First-principles data

At the PBEsol level, SrTaO₃ (I4/mcm) shows a formation energy of -3.0 eV per atom. According to PBEsol, NpGa₂ (Fd3̄m) has a formation energy of -0.1 eV per atom. At the WC level, CNAS (Ca₃Al₃Si₂NbO₁₄) (remark: doubtful: it includes the strain energy of another functional's geometry) shows a formation energy of -3.1 eV per atom. At the r2SCAN level, Sc₈AsP₅Se₂ (Immm) shows a formation energy of -1.8 eV per atom. At the MACE-MPA-0 (machine-learned potential) level, Sc₄O (Cmce) shows a formation energy of -1.2 eV per atom. According to LDA, Ag₇Cd (Fmmm) has a formation energy of 0.0 eV per atom. According to MS1, Ti₄NbCu₃ (P4/mmm) (remark: doubtful: it includes the strain energy of another functional's geometry) has a formation energy of -0.1 eV per atom. According to rVV10, HfVS3Se (Pm) has a formation energy of -1.2 eV per atom. At the PET-OMat-S (machine-learned potential) level, ordered Mg₀.₄Hg₀.₆S₀.₈Se₀.₂ (I4̄m2) shows a formation energy of -0.6 eV per atom. At the PET-OMAD-S (machine-learned potential) level, MgTl₂HfTe₄ (P4/nbm) shows a formation energy of -0.5 eV per atom. At the r2SCAN level, BaInGaO₄ (Imma) shows a formation energy of -2.1 eV per atom. At the vdW-DF-C09 level, Sc₂Bi₄O₉ (C2/m) (remark: doubtful: it includes the strain energy of another functional's geometry) shows a formation energy of -2.1 eV per atom. According to PET-OMat-S (machine-learned potential), Cu2SnGeS6 (R3) (remark: doubtful: it includes the strain energy of another functional's geometry) has a formation energy of -0.1 eV per atom. At the LAK level, ordered Ta₀.₅Nb₀.₅CoSi₂ (P4̄m2) (remark: doubtful: it includes the strain energy of another functional's geometry) shows a formation energy of -0.1 eV per atom. At the PBEsol level, Co3AlCu2 (Amm2) shows a formation energy of -0.1 eV per atom. According to r2SCAN, LiRuO₃ (R3̄) has a formation energy of -1.4 eV per atom.